Calculated properties

Crystal	Space group	Method	Heat of formation [eV/atom]
C<sub>9</sub>H<sub>11</sub>ClCu<sub>2</sub>O<sub>10</sub>	Cmcm, #63	r2SCAN+rVV10	-0.72
Ac1 La2 Rb3 Te6	C2/m, #12	r2SCAN+rVV10	-1.75
Cl2 Fr1 Na1	P4/nmm, #129	r2SCAN+rVV10	-2.17
Cl6 Li2 Na1 Y1	R3, #146	r²SCAN	-2.30
Br6 Cs1 Pr1 Sr1	P-31c, #163	r2SCAN+rVV10	-2.19
Ir1 Tc1 Zr2	Fm-3m, #225	r²SCAN	-0.79
CsCuZrTeS2	Cmcm	r2SCAN+rVV10	-1.30
Ni1 Pd3	P4/mmm, #123	r²SCAN	-0.02
Ge1 La1 S3	Pna2<sub>1</sub>, #33	r²SCAN	-1.36
Ca1 Cu1 Sc1 Se3	P2<sub>1</sub>/m, #11	r²SCAN	-1.64
Bi1 Sb1 Sr1 Zn1	I4/mmm, #139	r2SCAN+rVV10	-0.64
B1 Si6 V10	P-31m, #162	r²SCAN	-0.67
KNi2P2	C2/m	r²SCAN	-0.60
Ag1 Hg1 I1	Pm, #6	r2SCAN+rVV10	-0.13
Ag2 Au1 Ba8 Ir1	P2/m, #10	r²SCAN	-0.29
As3 Ge3 Na1	Pmc2<sub>1</sub>, #26	r2SCAN+rVV10	-0.20